MoRu (No. 187), (11-20) face, 6.9-Å-thick slab | PBE | vacuum work function: 4.1 eV